Calculated properties

## O vacancy with 2 added H atoms near the amorphous Al2O3/amorphous InGaZnO4 interface, 5.1 Å into the amorphous Al2O3 from interface 2
DFT-HSE06 results
remark: one site in one model
net spin moment (charge state +2): 0.00 μB

## N_O+F near the a-SiO2/a-InGaZnO4 interface (model 2), 3.5 Å into the amorphous InGaZnO4 from interface 1
DFT-HSE06 results
remark: one site in one model
net spin moment (charge state +4): 0.00 μB